Simulation summary

* NiCu4, (110) film, about 8 Å thick ({210} on the underlying cubic axes), with Ru for the outermost Cu: DFT-PBEsol net moment 0.54 μB per atom
* Sr2PtIn6(10-10) slab [P-3m1], 11.4 Å thin film: DFT-HSE06 (remark: doubtful: it includes the strain energy of another functional's geometry) surface energy 0.51 J/m²
* TiTaNbMo6 [Fmm2], substitutional Hf on the Nb site (Hf(Nb)), 1 in every 4 substituted: DFT-r2SCAN lattice constant a 4.594 Å, lattice constant b 13.34 Å, lattice constant c 9.524 Å, mean distance from the doped site to its 8 nearest neighbours 2.804 Å, change in volume per atom 0.499 %
* Ta5W2(0001) slab [R-3m], 13.0 Å thin film: BEEF-vdW (remark: doubtful: it includes the strain energy of another functional's geometry) surface energy 3.34 J/m²
* BaGeOsO6 [P312], neutral interstitial Cu atom (Cu(i)), 27-atom simulation cell: DFT-HSE06 calculated widest gap near the Fermi level 0.574 eV, calculated gap between filled and empty levels 0.559 eV, net spin moment of the cell 3 μB
* Ta6WMo5 [C2/m], substitutional vanadium on the Mo site (site 3 of 3), 1 in every 10 substituted: optPBE-vdW (remark: doubtful: it includes the strain energy of another functional's geometry) substitution energy 0.44 eV
* monoclinic wolframite-type CuWO4 [P2/c], (010) surface, 16.6 Å film: MACE-MPA-0 (machine-learned potential) (remark: not the ground state) surface energy 0.85 J/m²
* Sc3Se2S [Immm], (100) surface, 9.4 Å film: DFT-HSE06 (remark: doubtful: it includes the strain energy of another functional's geometry) surface energy 0.93 J/m²